Compound & System & Functional & Remark & Energy relative to the polar Pca21 phase [meV per formula unit] \\
\hline
O-deficient antipolar orthorhombic (Pbca) HfO$_{2}$ with 1.56% of the O sites vacant, uncompensated & Hf$_{32}$O$_{63}$ supercell, zero stress & r2SCAN+rVV10 & not checked against measurements & -20.1 \\
tetragonal (P42/nmc) HfO2 with Al on 12.5% of the cation sites and compensating vacancies on 3.12% of the O sites, with the dopants filling adjacent cation planes in turn, normal to the polar phase's c axis & stress-free, Hf28Al4O62 cell & HSE06 on r2SCAN+rVV10 geometries & the same calculation in r2SCAN+rVV10 missed its lab check; the tetragonal cell is distorted, and is tetragonal only on average & -0.9 \\
aluminum and silicon co-doped monoclinic ZrO$_{2}$ (P21/c) on 12.5% and 6.25% of cation sites respectively, with 3.12% of O sites vacant for charge compensation & stress-free, Zr$_{26}$Al$_{4}$Si$_{2}$O$_{62}$ SQS supercell, one configuration & HSE06 on r2SCAN+rVV10 geometries & not checked against measurements; the polar phase is strongly distorted & -108.9 \\
t-ZrO$_{2}$:Mn (P42/nmc) with 3.12% Mn on the cation sublattice and 1.56% charge-compensating V_O on the O sublattice & stress-free, Zr$_{31}$MnO$_{63}$ SQS supercell, one configuration & HSE06 on r2SCAN+rVV10 geometries & the same calculation in r2SCAN+rVV10 missed its lab check & 22.3 \\
P42/nmc HfO$_{2}$ containing 3.12 cation% Ca, compensating O vacancies on 1.56% and further uncompensated O vacancies on 1.56% of the O sites & stress-free, Hf$_{31}$CaO$_{62}$ SQS supercell, one configuration & r2SCAN+rVV10 & this method missed its lab check; the tetragonal cell is distorted, and is tetragonal only on average & 50.5 \\
monoclinic ZrO$_{2}$, space group P21/c, with Ga on 6.25% and Nb on 6.25% of cation sites & stress-free, Zr$_{28}$Ga$_{2}$Nb$_{2}$O$_{64}$ SQS supercell, one configuration & HSE06 on r2SCAN+rVV10 geometries & not checked against measurements & -57.7 \\
defective monoclinic Hf$_{0.25}$Zr$_{0.75}$O$_{2}$ (P21/c) containing non-charge-compensated O vacancies, 3.12% of O sites & stress-free, Zr$_{24}$Hf$_{8}$O$_{62}$ SQS supercell, one configuration & DFT-LDA & not checked against measurements & -33.4 \\
cation–anion co-doped tetragonal HfO$_{2}$ (P42/nmc) with Y on 6.25% of cation sites and F on 3.12% of anion sites & stress-free, Hf$_{30}$Y$_{2}$O$_{62}$F$_{2}$ SQS supercell, one configuration & GGA-PBEsol & the same calculation in r2SCAN+rVV10 missed its lab check; the tetragonal cell is distorted, and is tetragonal only on average & 62.8 \\